First-principles data

1. t-Hf0.5Zr0.5O2 (100) slab in vacuum (P42/nmc, 8 cation layers), Miller indices referred to a 3.6 × 3.6 × 5.2 Å cell, alternating Hf and Zr planes, 3 O replaced by NH per 37 Å² cell on each surface: LDA on r²SCAN+rVV10 geometries (remark: not checked against measurements; it may have no barrier to the lower form; only metastable) surface energy (mean of both faces, relative to the crystal and free NH3 and H2O at 0 K) 2.84 J/m², energy relative to the bulk monoclinic (P21/c) phase and free NH3 and H2O at 0 K 907.5 meV per cation
2. isolated slab of 4 cation layers cleaved from bulk rutile SnO2 (P42/mnm) along the (110) plane, both faces substituted, each with 2 × (NH instead of O) per 43 Å², 2×1 cell: PBEsol on r²SCAN+rVV10 geometries (remark: not checked against measurements) surface energy (mean of both faces, relative to the crystal and free NH3 and H2O at 0 K) 1.26 J/m², energy relative to the bulk rutile (P42/mnm) phase and free NH3 and H2O at 0 K 423.6 meV per cation, energy change from the bare film (per O replaced by NH, taking up NH3 and giving off H2O, negative if favorable) 0.170 eV
3. freestanding ZrO2 membrane with (111) faces and 4 cation layers, derived from the centrosymmetric Pbcn polymorph, pristine surface, indexed using lattice parameters 5.0, 5.6 and 5.2 Å: one-shot HSE06 on r²SCAN+rVV10 orbitals and geometries (remark: not checked against measurements; the Pbcn crystal isn't quite a minimum; it may have no barrier to the lower form; only metastable) surface energy (mean of both faces) 1.22 J/m², energy relative to the bulk monoclinic (P21/c) phase 567.9 meV per cation
4. slab model of the monoclinic HfO2 (-111) surface (P21/c, free-standing, 3 cation layers), H2O uptake: 4 per 44 Å² per face: LDA on r²SCAN+rVV10 geometries (remark: the same calculation in r2SCAN+rVV10 missed its lab check) surface energy (mean of both faces, relative to the crystal and free H2O at 0 K) -0.84 J/m², energy change from the bare film (per H2O taken up, negative if favorable) -1.522 eV
5. cubic Al2Pt (space group Fm-3m, no. 225), (210) face, outer planes as cut: Pt/Al2/Pt/Al2 at depths of 0.0/0.7/1.3/2.0 Å: r²SCAN+rVV10//rev-vdW-DF2 (remark: not checked against measurements) surface energy (at mid-range chemical potentials) 2.10 J/m²
6. free-standing (100)-oriented anatase TiO2 film (I41/amd, 8 cation layers thick), both faces substituted, each with 4 × (NH instead of O) per 72 Å², 2×1 cell: one-shot HSE06 on r²SCAN+rVV10 orbitals and geometries (remark: not checked against measurements) surface energy (mean of both faces, relative to the crystal and free NH3 and H2O at 0 K) 1.48 J/m², energy change from the bare film (per O replaced by NH, taking up NH3 and giving off H2O, negative if favorable) 0.889 eV
7. Pt2Si (space group I4/mmm), (112) surface, axes: 4.0 × 4.0 × 6.0 Å: rev-vdW-DF2 (remark: not checked against measurements) surface energy 1.60 J/m²
8. freestanding (110)-oriented film of rocksalt ZnO (Fm-3m, 3 cation layers thick), no adsorbates: PBEsol on r²SCAN+rVV10 geometries (remark: not checked against measurements; unsure, as the film's gap is nearly or fully closed in r2SCAN+rVV10; it may have no barrier to the lower form; only metastable) surface energy (mean of both faces) 1.78 J/m², energy relative to the bulk wurtzite (P63mc) phase 1176.7 meV per cation, magnitude of the difference between its faces' vacuum levels 0.00 eV
9. cubic AlNi (space group Pm-3m, no. 221), (3 -1 1)-oriented surface, unreconstructed, vicinal to Al-ended (100), second lowest-energy edge termination in PBEsol at midway chemical potentials, whose least coordinated atom is Al with 6 neighbours, stoichiometric: RPBE on rescaled PBEsol geometries (remark: not checked against measurements) surface energy (chemical potentials midway between the pure elements' limits) 1.92 J/m²
10. cubic Ir (space group Fm-3m, no. 225), (775) face, unreconstructed (111) vicinal: GGA-PBEsol (remark: not checked against measurements) surface energy 2.89 J/m²
11. NiSi2, (112) face, fluorite structure, unreconstructed, vicinal to (111), terraces terminated by a complete Si-Ni-Si trilayer, second most stable edge termination in PBEsol at mid-range chemical potentials, lowest-coordinated atom 5-fold Si, Si excess of 1 per period relative to bulk plus terraces: RPBE on rescaled PBEsol geometries (remark: not checked against measurements) surface energy (chemical potentials midway between the pure elements' limits) 1.23 J/m²
12. hexagonal Pd2Si (space group P-62m, no. 189), (10-10) face, outer planes as cut: Pd/Si/Pd/Pd2Si at depths of 0.0/0.3/0.7/2.2 Å: optB88-vdW//rev-vdW-DF2 (remark: not checked against measurements) surface energy 1.55 J/m²